Simulation summary

cleavage of free TaF4(NiPr2)⁺ into TaF3(NiPr2) and F with the charge retained on the F fragment by ωB97M-V//ωB97X-D3(BJ) (remark: not checked against measurements; the ion is at best metastable) → D(0 K) 15.01 eV
loss of neutral SiH3 from Mn(SiH3)(CO)5⁻ to form Mn(CO)5⁻ in the gas phase by ωB97M-V//ωB97X-D3(BJ) (remark: not checked against measurements; far from the other functionals; the double hybrid and the other functionals disagree) → D(0 K) 1.05 eV
gas-phase dissociation Hf(vinyl)(NMe2)3⁺ → Hf(vinyl)(NMe2)2⁺ + NMe2 by ωB97M-V//ωB97X-D3(BJ) (remark: not checked against measurements) → D(0 K) 2.44 eV
gas-phase dissociation ZrH(iPr)3⁻ (rearranged) → ZrH(iPr)2⁻ (rearranged) + iPr by ωB97M-V//ωB97X-D3(BJ) (remark: not checked against measurements; a ground state's spin is unsure) → D(0 K) 2.73 eV
gas-phase dissociation Cr(CO)4(CNMe)⁺ → Cr(CO)3(CNMe) + CO⁺, CNMe: methyl isocyanide by ωB97M-V//ωB97X-D3(BJ) (remark: not checked against measurements; far from the other functionals; the double hybrid and the other functionals disagree; a ground state's spin is unsure) → D(0 K) 9.23 eV
gas-phase dissociation MnCp(CO)2(NH3)⁻ (in loosely held pieces) → Mn(CO)2(NH3)⁻ + Cp by ωB97M-V//ωB97X-D3(BJ) (remark: not checked against measurements; the double hybrid and the other functionals disagree; a ground state's spin is unsure; spin-contaminated) → D(0 K) 4.07 eV
gas-phase dissociation YCl3(py)⁻ → YCl2(py)⁻ + Cl, py: pyridine by ωB97M-V//ωB97X-D3(BJ) (remark: not checked against measurements) → D(0 K) 4.68 eV
gas-phase dissociation SbH2(NEt2)⁻ → SbH(NEt2) + H⁻ by ωB97M-V//ωB97X-D3(BJ) (remark: not checked against measurements; the ion is at best metastable) → D(0 K) 1.62 eV
gas-phase dissociation PMe2(OiPr)⁺ → PMe2⁺ + OiPr by ωB97M-V//ωB97X-D3(BJ) (remark: not checked against measurements) → D(0 K) 3.89 eV
gas-phase dissociation CoCp(PMe3)⁻ → Co(PMe3) + Cp⁻ by ωB97M-V//ωB97X-D3(BJ) (remark: not checked against measurements; a ground state's spin is unsure; spin-contaminated; more diffuse functions might bind the anion more; the ion is at best metastable; a dipole-bound anion wouldn't show in this basis) → D(0 K) 1.91 eV
gas-phase dissociation AlCl2(hmds)⁺ → AlCl2⁺ + hmds, hmds: bis(trimethylsilyl)amido by ωB97M-V//ωB97X-D3(BJ) (remark: not checked against measurements) → D(0 K) 4.17 eV
gas-phase dissociation Mn2(CO)10⁺ → Mn(CO)5⁺ + Mn(CO)5 by ωB97M-V//ωB97X-D3(BJ) (remark: not checked against measurements; far from the other functionals; the double hybrid and the other functionals disagree) → D(0 K) 1.23 eV
gas-phase loss of CO⁺ from rearranged Mn(SiH3)(CO)4⁺, leaving neutral Mn(SiH3)(CO)3 by ωB97M-V//ωB97X-D3(BJ) (remark: not checked against measurements; the double hybrid and the other functionals disagree; a ground state's spin is unsure) → D(0 K) 8.12 eV
gas-phase dissociation VH(vinyl)3⁺ (rearranged) → VH(vinyl)2 + C2H3⁺ by ωB97M-V//ωB97X-D3(BJ) (remark: not checked against measurements; unsure, as CCSD(T) disagrees) → D(0 K) 6.39 eV
gas-phase dissociation Co(vtms)(CO)2(NO)⁺ → Co(vtms)(CO)2⁺ + NO, vtms: vinyltrimethylsilane by ωB97M-V//ωB97X-D3(BJ) (remark: not checked against measurements; far from the other functionals; spin-contaminated) → D(0 K) 0.68 eV
loss of neutral GeH3 from rearranged Zr(GeH3)Cl3⁺ in the gas phase, giving ZrCl3⁺ by ωB97M-V//ωB97X-D3(BJ) (remark: not checked against measurements) → D(0 K) 1.32 eV
gas-phase dissociation Mg(iPr)2⁻ → Mg(iPr)⁻ + iPr by ωB97M-V//ωB97X-D3(BJ) (remark: not checked against measurements) → D(0 K) 1.37 eV